PdSO4 [No. 15], at 300 K by r2SCAN meta-GGA -> median free path ℓ of the phonons that carry heat 38 nm, median v_g of heat-carrying phonons 2.6 km/s, median relaxation time of heat-carrying phonons 12 ps
orthorhombic Pb2Sb2O7 [No. 46], at 300 K by r2SCAN meta-GGA -> median free path ℓ of the phonons that carry heat 3.3 nm, median v_g of heat-carrying phonons 1.7 km/s, median relaxation time of heat-carrying phonons 3.3 ps
BaGe2 [Pnma], at 600 K by r2SCAN meta-GGA -> median free path ℓ of the phonons that carry heat 9.6 nm, median v_g of heat-carrying phonons 1.7 km/s, median relaxation time of heat-carrying phonons 5.3 ps
NiFe2(PO4)3 [R-3c], at 300 K by r²SCAN+U -> median free path ℓ of the phonons that carry heat 22 nm, median v_g of heat-carrying phonons 3.5 km/s, median relaxation time of heat-carrying phonons 4.7 ps
CuSe2O5 [No. 15], at 300 K by r²SCAN+rVV10 -> median free path ℓ of the phonons that carry heat 10 nm, median v_g of heat-carrying phonons 2.0 km/s, median relaxation time of heat-carrying phonons 5.0 ps
K2PdS2 [No. 71], at 300 K by r2SCAN meta-GGA -> median free path ℓ of the phonons that carry heat 14 nm, median v_g of heat-carrying phonons 2.4 km/s, median relaxation time of heat-carrying phonons 5.6 ps
alpha-LaB3O6, at 300 K by r2SCAN meta-GGA -> median free path ℓ of the phonons that carry heat 14 nm, median v_g of heat-carrying phonons 3.5 km/s, median relaxation time of heat-carrying phonons 4.6 ps
Sr5Bi2Te2S6 [No. 164], at 300 K by r²SCAN+rVV10 -> median free path ℓ of the phonons that carry heat 21 nm, median v_g of heat-carrying phonons 1.7 km/s, median relaxation time of heat-carrying phonons 13 ps
GeS2 [I-42d], at 600 K by r2SCAN meta-GGA -> median free path ℓ of the phonons that carry heat 18 nm, median v_g of heat-carrying phonons 2.2 km/s, median relaxation time of heat-carrying phonons 7.6 ps
SrCu2S2 [No. 62], at 300 K by r2SCAN meta-GGA -> median free path ℓ of the phonons that carry heat 20 nm, median v_g of heat-carrying phonons 2.3 km/s, median relaxation time of heat-carrying phonons 6.6 ps
half-Heusler TiNiGe [No. 216], at 300 K by r2SCAN meta-GGA -> median free path ℓ of the phonons that carry heat 51 nm, median v_g of heat-carrying phonons 3.4 km/s, median relaxation time of heat-carrying phonons 13 ps
Nb2Co2AlBi [I-42d], at 300 K by r2SCAN meta-GGA -> median free path ℓ of the phonons that carry heat 86 nm, median v_g of heat-carrying phonons 2.8 km/s, median relaxation time of heat-carrying phonons 25 ps
TiSn9O20 [No. 12], at 600 K by r2SCAN meta-GGA -> median free path ℓ of the phonons that carry heat 30 nm, median v_g of heat-carrying phonons 3.7 km/s, median relaxation time of heat-carrying phonons 7.9 ps
Y2SiO5 [P21/c], at 300 K by r2SCAN meta-GGA -> median free path ℓ of the phonons that carry heat 11 nm, median v_g of heat-carrying phonons 3.4 km/s, median relaxation time of heat-carrying phonons 3.8 ps
ordered Ga0.2Al0.8Sb [No. 44], at 300 K by r²SCAN+rVV10 -> median free path ℓ of the phonons that carry heat 750 nm, median v_g of heat-carrying phonons 2.5 km/s, median relaxation time of heat-carrying phonons 310 ps
SnNbMoO6 [No. 102], at 600 K by r²SCAN+U -> median free path ℓ of the phonons that carry heat 30 nm, median v_g of heat-carrying phonons 3.6 km/s, median relaxation time of heat-carrying phonons 7.6 ps